DFT results

Sb, (0001) film, about 7 Å thick by revPBE => E_vac − E_VBM 3.98 eV
In3AlN4 (Pm, no. 6) by r²SCAN => unit cell dimension a 5.556 angstrom, unit cell dimension b 3.419 angstrom, lattice parameter c 5.973 angstrom
cubic TiH2, (110) facet, 6.2 Å thick film by r²SCAN => E_vac − E_F 3.05 eV
TlBiTe2 (R-3m), Zn substituting for Tl, 1 in 7 by GGA-PBE => unit cell dimension a 4.569 angstrom, lattice parameter c 23.61 angstrom, ⟨d⟩ from the doped site to its 6 NNs 3.262 angstrom, volume change per atom -2.916 %
Zr2FeB2 (P4/mbm, no. 127) by r²SCAN => DOS within ~0.4 eV of E_F 0.384 states/eV per atom, electron spin polarization in an energy window around E_F 11.26 %, maximum local spin moment 1.000 Bohr magnetons
K3TaSb2O9 (P-3m1, no. 164) by HSE06@PBE => calculated largest E_g near the Fermi energy 3.317 eV, calculated HOMO-LUMO energy gap ΔE_HL 3.317 eV
Al2InB3SbAs5 (Cm, no. 8) by AM05 (remark: doubtful: it includes the strain energy of another functional's geometry) => E_f 0.12 eV per atom
TaNbCN (P3m1, no. 156) by BLYP (remark: doubtful: it includes the strain energy of another functional's geometry) => E_f -0.82 eV per atom
Fe, (110) film, about 11 Å thick, with iridium in place of the outermost iron by GGA-PBEsol (remark: doubtful) => average nearest-neighbor distance 2.398 angstrom, geometric thickness (center to center of the outermost atoms) 9.794 angstrom, shortest interatomic distance between a substituted site and the remainder of the film 2.458 angstrom
ZrNi, (001) film, thickness ≈ 8 Å by GGA-PBE => unit cell dimension a 3.302 angstrom, unit cell dimension b 9.988 angstrom, average nearest-neighbor distance 2.576 angstrom, geometric thickness (center to center of the outermost atoms) 5.952 angstrom
Zr2SnGeO8 (Immm, no. 71) by SevenNet-l3i5 (machine-learned potential) => cell volume per atom 12.3 Å³/atom
In2Ga2AlAs5 (R3m, no. 160), (11-20) facet, 4.1 Å thick film by PET-OMat-S (machine-learned potential) => surface energy γ 0.41 J/m2
Mo3S5Se (Cm, no. 8), sheet, 2-layer by HSE06@PBE => calculated bandgap 1.71 eV
GeSb2S2Te2 (R3m, no. 160) by rev-vdW-DF2 => unit cell dimension a 4.074 angstrom, lattice parameter c 39.43 angstrom, ρ 5.585 g cm⁻³, average nearest-neighbor distance 2.834 angstrom, mean layer spacing 13.14 angstrom
Ni3Ga4 (C2/m), (001) surface, 4.6 Å film by GGA-PBEsol => surface energy γ 1.35 J/m2
Zr2OsCu (P4/mmm), (110) surface, 6.9 Å film by MACE-MPA-0 (machine-learned potential) => surface energy γ 1.62 J/m2
stannite Cu2CdGeSe4 (I-42m, no. 121), neutral missing Se atom, 32 atoms per supercell, pure elements as reference by PET-OMat-S (machine-learned potential) => defect formation enthalpy ΔH_f 1.63 eV
Pb2SSe (P4mm, no. 99) by r²SCAN => cell volume per atom 28.2 Å³/atom
Ge3Sn3P6N2 (P-6, no. 174) by PET-MAD-S 1.6 (machine-learned potential) => Hill-averaged shear modulus G_H 27.73 GPa, Hill Young's modulus E_H 69.24 GPa, elastic tensor component C11 84.23 GPa, elastic tensor component C12 23.84 GPa, elastic tensor component C13 21.95 GPa, elastic tensor component C33 111.0 GPa
LaYAl2O6 (R32, no. 155) by HSE06@PBE => calculated bandgap 6.68 eV
TiSiC2 (R3m) by GGA-PBEsol => Hill-averaged shear modulus G_H 64.46 GPa, Hill Young's modulus E_H 173.7 GPa, elastic tensor component C11 348.7 GPa, elastic tensor component C12 112.9 GPa
GeS2 (P3_221, no. 154), (0001) facet, 9.2 Å thick film by r²SCAN => electron affinity χ 5.25 eV
Si2CGe (I-42d, no. 122), (110) facet, 3.5 Å thick film by r²SCAN => calculated direct band gap 1.273 eV
Ge3Hf2SiN8 (C2, no. 5) by PET-MAD-S 1.6+D3(BJ) (machine-learned potential) => cell volume per atom 11.3 Å³/atom
Tl2TiF6 (P-3m1, no. 164) by PET-MAD-S 1.6 (machine-learned potential) => cell volume per atom 16.1 Å³/atom
YScInN3 (P3m1, no. 156), neutral missing Y atom, supercell of 24 atoms by GGA-PBEsol (remark: doubtful) => net spin magnetic moment per cell 0.171 Bohr magnetons, maximum local spin moment 0.043 Bohr magnetons
In4TeSeS2 (Cm) by PET-OMAD-S+D3(BJ) (machine-learned potential) => Hill-averaged shear modulus G_H 15.65 GPa, Hill Young's modulus E_H 40.25 GPa, Poisson's ratio from the Hill-averaged bulk and shear moduli 0.286
NiFe (P-6m2, no. 187) by GGA-PBEsol => DOS within ~0.2 eV of E_F 0.931 states/eV per atom, mean carrier speed at the Fermi energy 3.275 10⁵ m/s, electron spin polarization in an energy window around E_F -43.57 %, maximum local spin moment 2.375 Bohr magnetons [expt.: Fe0.5Ni0.5 (alloy, Fm-3m): ordered moment = 2.6 μB (for Fe, neutron diffraction and magnetometry)]
tetragonal MgF2, (110) facet, 16.4 Å thick film by r2SCAN+D4 => surface energy γ 0.87 J/m2
InGaP2 (P3m1), neutral In vacancy, 36-atom cell by r2SCAN+D4 (remark: doubtful) => net spin magnetic moment per cell 0.250 Bohr magnetons, maximum local spin moment 0.068 Bohr magnetons
TaWS4 (P-6m2), Nb substituting for Ta, 1 in 4 by PET-OMat-S (machine-learned potential) (remark: doubtful: it includes the strain energy of another functional's geometry) => substitutional energy 0.12 eV
In3P2As (P-3m1), Si substituting for P, 1 in 8 by r²SCAN => DOS within ~0.4 eV of E_F 0.444 states/eV per atom